DFT results

rhodium zinc germanide Rh2ZnGe in P4/mmm
functional: MACE-MPA-0 (machine-learned potential)
bulk modulus K: 176 GPa

magnesium mercury telluride MgHgTe2 in Amm2
functional: MACE-MPA-0 (machine-learned potential)
bulk modulus K: 21 GPa

Y2O2ClBr in P4mm
functional: MACE-MPA-0 (machine-learned potential)
remark: doubtful: it relaxed to a cell whose proportions differ from the given one's by over 8%
bulk modulus K: 33 GPa

potassium rubidium indium antimonide K3RbIn2Sb2 in Pm
functional: r2SCAN meta-GGA
bulk modulus K: 15 GPa

tungsten nickel boride WNiB in Cmcm
functional: GGA-PBEsol
bulk modulus K: 309 GPa

lead zirconium tin oxide Pb3Zr2SnO9 in P3m1
functional: SevenNet-0+D3(BJ) (machine-learned potential)
bulk modulus K: 125 GPa

TaWAl2 in Pm
functional: PET-OMat-S (machine-learned potential)
bulk modulus K: 174 GPa

potassium rhodium oxide KRhO2 in P-3m1
functional: MACE-MPA-0 (machine-learned potential)
bulk modulus K: 100 GPa